Computed values

a-In–Ga–Zn–O with cation ratio In:Ga:Zn = 1:4:1, O atom (neighbours Ga at 1.85 Å (which has 4 O), Ga at 1.91 Å (4 O), Ga at 2.05 Å (4 O); 2.38 Å from the defect) at an O vacancy holding two H (charge 0; as two H on metals; the missing O was bonded to 3 Ga and 1 Zn; nearest metals Ga at 1.7 Å, Ga at 2.0 Å, Ga at 2.4 Å, Zn at 2.7 Å and Ga at 3.5 Å) by HSE06 on r2SCAN geometries (remark: such values missed their lab check; a learned potential made the glass) -> quadrupole coupling C_Q of ¹⁷O 6.54 MHz, field-gradient asymmetry η 0.59
non-crystalline In-Ga oxide of metal composition In:Ga = 1:2, O atom (bonded to 2 In and 2 Ga at 1.84 to 2.29 Å), defect-free, quenched sample 3 by LAK on r2SCAN geometries (remark: such values missed their lab check; a learned potential made the glass) -> quadrupole coupling C_Q of ¹⁷O -3.39 MHz
a-In–Ga–Zn–O with cation ratio In:Ga:Zn = 1:3:2, O atom (bonded to 2 Ga and 1 Zn; 3.57 Å from the defect) at interstitial H (charge -1; as a hydroxyl; nearest metals Ga at 2.4 Å, Zn at 2.4 Å, In at 2.7 Å, Ga at 3.0 Å and Ga at 3.0 Å) by HSE06 on r2SCAN geometries (remark: such values missed their lab check; a learned potential made the glass; metals trap two of the electrons, and in HSE06 such forms are almost never as stable as charge +1) -> quadrupole coupling C_Q of ¹⁷O 4.71 MHz
amorphous In-Ga oxide (In:Ga = 1:5), O atom (of a hydroxyl; neighbours Ga at 1.89 Å (which has 4 O), Ga at 1.91 Å (5 O); H at 0.972 Å; 0.97 Å from the defect) at interstitial H (charge -1; as a hydroxyl; nearest metals Ga at 2.5 Å, Ga at 2.6 Å, Ga at 2.8 Å, Ga at 3.0 Å and Ga at 3.2 Å) by DFT (r2SCAN) (remark: such values missed their lab check; a learned potential made the glass; metals trap two of the electrons, and in HSE06 such forms are almost never as stable as charge +1; includes a lasting rearrangement of the glass) -> quadrupole coupling C_Q of ¹⁷O 7.04 MHz, field-gradient asymmetry η 0.81
amorphous In2O3 (a-In2O3), O atom (bonded to 3 In; 2.77 Å from the defect) at interstitial H (charge -1; as H on metal; nearest metals In at 1.9 Å, In at 2.0 Å, In at 2.8 Å, In at 3.0 Å and In at 3.3 Å) by HSE06 on r2SCAN geometries (remark: such values missed their lab check; a learned potential made the glass; usually not the lowest form at this charge) -> quadrupole coupling C_Q of ¹⁷O 4.80 MHz
non-crystalline In-Ga oxide of metal composition In:Ga = 1:1, O atom (bonded to 1 In and 2 Ga; 3.49 Å from the defect) at interstitial H (charge +1; as a hydroxyl; nearest metals Ga at 2.5 Å, In at 2.7 Å, In at 2.7 Å, Ga at 2.8 Å and In at 3.1 Å) by HSE06 on r2SCAN geometries (remark: such values missed their lab check; a learned potential made the glass) -> quadrupole coupling C_Q of ¹⁷O 4.91 MHz
amorphous Ga-Zn oxide (Ga:Zn = 1:2), O atom (bonded to 1 Ga and 3 Zn; 3.02 Å from the defect) at interstitial H (charge +1; as a hydroxyl; nearest metals Zn at 2.4 Å, Ga at 2.4 Å, Zn at 2.5 Å, Zn at 2.7 Å and Ga at 2.9 Å) by DFT (r2SCAN) (remark: such values missed their lab check; a learned potential made the glass; the sign means little, as η is near 1) -> quadrupole coupling C_Q of ¹⁷O 2.52 MHz, field-gradient asymmetry η 0.97
a-In–Ga–Zn–O with cation ratio In:Ga:Zn = 3:1:1, O atom (bonded to 3 In; 2.64 Å from the defect) at interstitial H (charge -1; as H on metal; nearest metals Zn at 1.7 Å, In at 1.8 Å, Zn at 2.8 Å, Ga at 3.1 Å and In at 3.2 Å) by HSE06 on r2SCAN geometries (remark: such values missed their lab check; a learned potential made the glass; usually not the lowest form at this charge) -> quadrupole coupling C_Q of ¹⁷O 5.91 MHz
non-crystalline In-Ga oxide of metal composition In:Ga = 2:1, O atom (bonded to 4 In; 3.38 Å from the defect) at interstitial H (charge +1; as a hydroxyl; nearest metals In at 2.3 Å, In at 2.6 Å, In at 2.7 Å, In at 2.7 Å and Ga at 3.0 Å) by LAK on r2SCAN geometries (remark: such values missed their lab check; a learned potential made the glass) -> quadrupole coupling C_Q of ¹⁷O 1.76 MHz
amorphous In-Ga oxide (In:Ga = 3:1), O atom (bonded to 4 In; 2.47 Å from the defect) at interstitial H (charge +1; as a hydroxyl; nearest metals In at 2.4 Å, In at 2.6 Å, In at 2.6 Å, In at 2.8 Å and In at 2.9 Å) by LAK on r2SCAN geometries (remark: such values missed their lab check; a learned potential made the glass) -> quadrupole coupling C_Q of ¹⁷O -1.81 MHz
amorphous Ga2O3 (a-Ga2O3), O atom (bonded to 3 Ga; 3.21 Å from the defect) at an O vacancy with one H 3.0 Å away (charge -1; as H on metal; the missing O was bonded to 3 Ga; the metals nearest to the vacant site are Ga at 1.0 Å, Ga at 1.8 Å, Ga at 2.5 Å, Ga at 3.0 Å and Ga at 3.2 Å) by HSE06 on r2SCAN geometries (remark: such values missed their lab check; a learned potential made the glass; metals trap two of the electrons; includes a lasting rearrangement of the glass) -> quadrupole coupling C_Q of ¹⁷O 7.08 MHz
a-In–Ga–Zn–O with cation ratio In:Ga:Zn = 2:3:1, O atom (bonded to 1 In and 2 Ga; 2.49 Å from the defect) at an O vacancy holding one H (charge -1; as H on metal; the missing O was bonded to 2 In and 1 Ga; nearest metals In at 1.6 Å, Ga at 2.4 Å, In at 2.4 Å, Ga at 2.8 Å and Zn at 3.1 Å) by HSE06 on r2SCAN geometries (remark: such values missed their lab check; a learned potential made the glass; metals trap two of the electrons, and in HSE06 such forms are almost never as stable as charge +1) -> quadrupole coupling C_Q of ¹⁷O 5.13 MHz